Relaxed structures from a DFT study of the etch step (*N)3SiF + HF(g) → (*N)2SiF2 + *NH (HF breaking the Si-N back bond, with a neighbouring group of the surface as the proton's relay) on amorphous Si3N4 with 4.3 NH2 and 4.3 NH per nm²

They can include metastable forms, forms that only their symmetry keeps from distorting, and reference structures, such as a clean host or a free molecule. Many lattices were held, and may come from another functional. Learned potentials proposed many of the starting structures, and made any amorphous part.

A slab (2 F, 27 H, 45 N and 31 Si atoms), relaxed in r2SCAN+rVV10 with the first 39 atoms held:
105
Lattice="10.7284 0 0 0.5929 10.8538 0 0 0 22.5" pbc="T T F"
H 2.188 4.547 6
H 5.754 2.33 6.18
H 10.494 4.261 6.169
H 3.997 7.335 6.398
H 6.981 8.052 6.418
H 3.483 2.948 6.589
H 6.258 10.457 6.727
H 5.228 4.859 6.786
Si 1.007 4.577 6.898
H 1.956 8.568 7.009
H 10.335 1.802 7.179
N 3.734 6.919 7.282
Si 5.192 1.868 7.478
N 3.711 2.662 7.536
N 8.811 6.255 7.483
H 2.967 10.382 7.474
N 5.474 0.144 7.553
H 8.732 0.884 7.606
H 11.187 8.916 7.608
N 0.959 6.191 7.706
Si 7.428 7.49 7.714
N 8.138 0.096 7.828
Si 4.791 5.75 7.882
Si 2.231 7.385 7.867
N 10.335 8.554 8.019
N 1.193 3.546 8.275
Si 10.277 6.88 8.401
N 3.258 10.443 8.433
Si 10.619 2.415 8.501
N 6.178 6.616 8.522
Si 6.697 0.455 8.707
N 6.376 2.136 8.839
Si 2.889 3.427 8.774
Si 9.291 9.658 8.783
Si 8.696 4.95 8.914
N 7.897 8.588 8.904
N 9.094 3.269 8.985
N 3.942 4.813 9.137
N 2.371 7.853 9.543
Si 2.255 0.785 9.64
N 0.539 1.158 9.591
Si 3.5 9.253 9.627
Si 7.46 3.052 9.837
N 9.807 5.971 9.782
N 7.271 4.753 9.862
N 3.065 2.265 10
N 4.999 8.62 9.995
Si 6.661 8.907 10.054
Si 6.444 6.206 10.209
N 9.667 10.44 10.302
N 7.119 10.528 10.346
Si 3.943 5.086 10.832
N 3.444 10.547 10.828
Si 10.488 0.306 10.898
Si 2.002 7.06 11.133
N 7.114 7.559 11.076
N 5.034 6.282 11.245
N 2.329 5.321 11.342
Si 10.086 5.766 11.425
N 7.672 2.587 11.487
Si 8.444 10.302 11.51
Si 3.712 2.438 11.581
N 4.697 3.783 11.58
Si 4.712 7.931 11.605
N 0.99 9.808 11.724
N 10.547 4.119 11.78
N 0.414 7.09 11.762
N 4.797 1.256 12.16
N 10.176 1.414 12.168
N 3.061 8.024 12.15
Si 4.511 10.656 12.207
Si 9.314 2.887 12.257
Si 1.445 4.169 12.419
N 9.005 8.862 12.418
H 5.116 4.028 12.474
N 8.753 5.996 12.486
Si 7.964 7.5 12.543
Si 10.695 8.611 12.464
N 5.405 9.232 12.511
Si 6.466 1.771 12.569
N 2.33 2.657 12.635
N 7.366 0.356 12.858
Si 2.212 9.431 12.886
H 10.065 0.921 13.049
H 8.884 5.511 13.364
N 3.23 10.732 13.438
H 5.743 9.06 13.454
H 7.598 0.007 13.774
Si 2.219 1.479 13.889
N 8.964 3.129 13.934
N 0.942 8.818 13.912
N 6.139 2.706 13.985
N 1.31 4.731 14.048
N 7.105 7.561 14.043
H 8.262 3.822 14.152
H 0.862 5.629 14.18
H 5.252 2.477 14.42
H 6.648 6.725 14.383
H 9.798 3.3 14.491
F 0.827 1.517 14.65
H 2.151 4.695 14.612
H 1.082 8.116 14.627
H 6.871 2.701 14.681
H 7.544 8.057 14.806
F 3.26 1.924 15.026

A slab (2 F, 27 H, 45 N and 31 Si atoms), relaxed in r2SCAN+rVV10 with the first 39 atoms held:
105
Lattice="10.7284 0 0 0.5929 10.8538 0 0 0 22.5" pbc="T T F"
H 2.188 4.547 6
H 5.754 2.33 6.18
H 10.494 4.26 6.169
H 3.997 7.335 6.398
H 6.981 8.052 6.418
H 3.483 2.948 6.589
H 6.258 10.457 6.727
H 5.228 4.858 6.786
Si 1.007 4.578 6.898
H 1.956 8.568 7.009
H 10.335 1.802 7.178
N 3.734 6.919 7.282
Si 5.192 1.868 7.478
N 3.711 2.662 7.536
N 8.811 6.255 7.483
H 2.967 10.382 7.474
N 5.474 0.144 7.553
H 8.732 0.884 7.606
H 11.187 8.916 7.608
N 0.959 6.191 7.706
Si 7.428 7.49 7.714
N 8.138 0.096 7.828
Si 4.791 5.75 7.882
Si 2.231 7.385 7.867
N 10.335 8.554 8.019
N 1.193 3.546 8.276
Si 10.277 6.88 8.401
N 3.258 10.443 8.433
Si 10.619 2.415 8.501
N 6.178 6.616 8.522
Si 6.696 0.455 8.708
N 6.376 2.136 8.84
Si 2.89 3.427 8.774
Si 9.291 9.658 8.783
Si 8.696 4.95 8.914
N 7.897 8.588 8.904
N 9.094 3.269 8.985
N 3.942 4.813 9.137
N 2.371 7.853 9.543
Si 2.256 0.785 9.637
N 0.538 1.15 9.578
Si 3.499 9.254 9.626
Si 7.468 3.049 9.832
N 9.809 5.968 9.784
N 7.273 4.751 9.868
N 3.061 2.263 10.001
N 4.998 8.623 9.992
Si 6.661 8.909 10.053
Si 6.442 6.206 10.209
N 9.663 10.441 10.303
N 7.116 10.53 10.347
Si 3.937 5.089 10.83
N 3.445 10.55 10.828
Si 10.495 0.291 10.885
Si 1.995 7.066 11.134
N 7.101 7.565 11.079
N 5.03 6.283 11.245
N 2.323 5.326 11.345
Si 10.074 5.771 11.438
N 7.704 2.562 11.472
Si 8.443 10.326 11.515
Si 3.708 2.44 11.583
N 4.692 3.781 11.555
Si 4.714 7.935 11.601
N 0.991 9.794 11.713
N 10.539 4.123 11.793
N 0.406 7.096 11.76
N 4.795 1.262 12.19
N 10.197 1.398 12.15
N 3.062 8.025 12.151
Si 4.508 10.659 12.21
Si 9.345 2.873 12.254
Si 1.444 4.176 12.424
N 8.989 8.872 12.422
Si 6.468 1.801 12.549
H 5.128 3.992 12.452
N 8.767 6.019 12.512
Si 7.952 7.502 12.547
Si 10.683 8.614 12.466
N 5.406 9.237 12.512
N 2.331 2.666 12.644
N 7.407 0.411 12.881
Si 2.208 9.43 12.884
H 10.151 0.918 13.043
H 8.655 5.343 13.261
N 3.225 10.734 13.437
H 5.738 9.053 13.456
H 7.918 10.722 13.729
Si 2.236 1.484 13.896
N 6.174 2.857 13.864
N 9.057 3.26 13.923
N 0.933 8.829 13.911
N 1.288 4.742 14.05
N 7.058 7.578 14.037
H 0.826 5.635 14.171
H 6.917 3.413 14.261
H 6.528 6.751 14.289
H 9.928 3.571 14.353
H 8.682 2.508 14.491
H 5.425 2.643 14.508
H 2.118 4.713 14.629
H 1.064 8.138 14.637
F 0.851 1.521 14.672
H 7.607 7.865 14.838
F 3.293 1.923 15.019

A slab (2 F, 27 H, 45 N and 31 Si atoms), relaxed in r2SCAN+rVV10 with the first 39 atoms held:
105
Lattice="10.7284 0 0 0.5929 10.8538 0 0 0 22.5" pbc="T T F"
H 2.188 4.547 6
H 5.754 2.33 6.18
H 10.494 4.261 6.169
H 3.997 7.335 6.398
H 6.981 8.052 6.418
H 3.483 2.948 6.589
H 6.258 10.457 6.727
H 5.228 4.859 6.786
Si 1.007 4.577 6.898
H 1.956 8.568 7.009
H 10.335 1.802 7.179
N 3.734 6.919 7.282
Si 5.192 1.868 7.478
N 3.711 2.662 7.536
N 8.811 6.255 7.483
H 2.967 10.382 7.474
N 5.474 0.144 7.553
H 8.732 0.884 7.606
H 11.187 8.916 7.608
N 0.959 6.191 7.706
Si 7.428 7.49 7.714
N 8.138 0.096 7.828
Si 4.791 5.75 7.882
Si 2.231 7.385 7.867
N 10.335 8.554 8.019
N 1.193 3.546 8.275
Si 10.277 6.88 8.401
N 3.258 10.443 8.433
Si 10.619 2.415 8.501
N 6.178 6.616 8.522
Si 6.697 0.455 8.707
N 6.376 2.136 8.839
Si 2.889 3.427 8.774
Si 9.291 9.658 8.783
Si 8.696 4.95 8.914
N 7.897 8.588 8.904
N 9.094 3.269 8.985
N 3.942 4.813 9.137
N 2.371 7.853 9.543
Si 2.267 0.797 9.611
N 0.545 1.135 9.551
Si 3.481 9.26 9.635
Si 7.493 3.038 9.838
N 9.801 5.961 9.786
N 7.27 4.743 9.883
N 3.078 2.263 9.999
N 4.979 8.645 10.018
Si 6.639 8.918 10.037
Si 6.423 6.205 10.219
N 7.102 10.534 10.34
N 9.644 10.538 10.305
Si 3.919 5.092 10.824
N 3.417 10.564 10.809
Si 10.537 0.248 10.877
Si 1.963 7.062 11.113
N 7.021 7.599 11.095
N 5.005 6.282 11.234
N 2.295 5.332 11.293
N 7.802 2.496 11.481
Si 10.006 5.755 11.452
Si 8.424 10.342 11.501
Si 3.669 2.448 11.617
N 4.65 3.79 11.596
Si 4.72 7.937 11.627
N 0.964 9.664 11.593
N 10.499 4.115 11.827
N 11.104 7.044 11.765
N 3.041 7.989 12.147
N 4.746 1.259 12.23
N 10.514 1.351 12.244
Si 9.457 2.747 12.22
N 8.946 8.873 12.345
Si 4.382 10.699 12.254
Si 1.432 4.248 12.401
Si 10.621 8.573 12.417
H 5.092 4.03 12.479
N 8.687 6.027 12.483
Si 6.45 1.786 12.573
N 2.237 2.703 12.585
Si 7.896 7.521 12.556
N 5.278 9.277 12.609
Si 2.134 9.351 12.836
N 7.412 0.409 12.889
Si 1.308 1.375 13.184
H 8.557 5.477 13.337
N 2.94 10.821 13.311
H 5.487 9.061 13.577
H 7.882 10.687 13.711
N 6.181 2.814 13.893
N 0.843 8.82 13.862
N 9.153 2.96 14.002
N 1.292 4.801 14.024
N 7.04 7.53 14.047
H 6.718 3.614 14.235
H 0.875 5.711 14.18
H 8.738 2.112 14.39
H 5.327 2.676 14.413
H 8.538 3.837 14.365
H 10.067 3.076 14.451
H 7.1 6.631 14.533
H 2.09 4.677 14.633
F 0.839 1.715 14.677
H 0.919 8.197 14.653
H 7.273 8.266 14.7
F 7.8 4.85 14.794

A slab (2 F, 27 H, 45 N and 31 Si atoms), relaxed in r2SCAN+rVV10 with the first 39 atoms held:
105
Lattice="10.7284 0 0 0.5929 10.8538 0 0 0 22.5" pbc="T T F"
H 2.188 4.547 6
H 5.754 2.33 6.18
H 10.494 4.261 6.169
H 3.997 7.335 6.398
H 6.981 8.052 6.418
H 3.483 2.948 6.589
H 6.258 10.457 6.727
H 5.228 4.859 6.786
Si 1.007 4.577 6.898
H 1.956 8.568 7.009
H 10.335 1.802 7.179
N 3.734 6.919 7.282
Si 5.192 1.868 7.478
N 3.711 2.662 7.536
N 8.811 6.255 7.483
H 2.967 10.382 7.474
N 5.474 0.144 7.553
H 8.732 0.884 7.606
H 11.187 8.916 7.608
N 0.959 6.191 7.706
Si 7.428 7.49 7.714
N 8.138 0.096 7.828
Si 4.791 5.75 7.882
Si 2.231 7.385 7.867
N 10.335 8.554 8.019
N 1.193 3.546 8.275
Si 10.277 6.88 8.401
N 3.258 10.443 8.433
Si 10.619 2.415 8.501
N 6.178 6.616 8.522
Si 6.697 0.455 8.707
N 6.376 2.136 8.839
Si 2.889 3.427 8.774
Si 9.291 9.658 8.783
Si 8.696 4.95 8.914
N 7.897 8.588 8.904
N 9.094 3.269 8.985
N 3.942 4.813 9.137
N 2.371 7.853 9.543
Si 2.267 0.797 9.611
N 0.545 1.135 9.551
Si 3.48 9.26 9.635
Si 7.493 3.038 9.838
N 9.801 5.961 9.786
N 7.27 4.743 9.883
N 3.079 2.263 9.998
N 4.978 8.645 10.02
Si 6.639 8.918 10.037
Si 6.423 6.205 10.218
N 7.102 10.534 10.34
N 9.644 10.538 10.306
Si 3.919 5.093 10.824
N 3.417 10.564 10.809
Si 10.537 0.249 10.877
Si 1.962 7.062 11.114
N 7.025 7.598 11.092
N 5.005 6.283 11.234
N 2.295 5.333 11.292
N 7.801 2.496 11.481
Si 10.005 5.755 11.452
Si 8.424 10.342 11.501
Si 3.67 2.448 11.616
N 4.649 3.791 11.596
Si 4.717 7.937 11.629
N 0.963 9.665 11.594
N 10.499 4.116 11.827
N 11.102 7.045 11.765
N 3.039 7.989 12.149
N 4.746 1.259 12.23
N 10.513 1.351 12.245
Si 9.456 2.749 12.222
N 8.944 8.873 12.347
Si 4.381 10.699 12.254
Si 1.433 4.248 12.399
Si 10.619 8.573 12.418
H 5.094 4.031 12.478
N 8.686 6.026 12.484
Si 6.45 1.785 12.574
N 2.236 2.703 12.583
Si 7.894 7.52 12.555
N 5.277 9.277 12.609
Si 2.132 9.352 12.837
N 7.412 0.409 12.89
Si 1.307 1.376 13.184
H 8.562 5.477 13.339
N 2.94 10.821 13.312
H 5.484 9.06 13.578
H 7.884 10.687 13.712
N 6.178 2.81 13.895
N 0.84 8.821 13.864
N 9.154 2.965 14.001
N 1.294 4.808 14.021
N 7.034 7.527 14.044
H 6.717 3.607 14.242
H 0.883 5.721 14.168
H 8.746 2.116 14.393
H 5.321 2.675 14.411
H 10.068 3.088 14.448
H 8.533 3.847 14.371
H 7.091 6.629 14.529
H 2.094 4.688 14.628
F 0.841 1.716 14.678
H 0.916 8.198 14.654
H 7.267 8.262 14.699
F 7.807 4.845 14.804
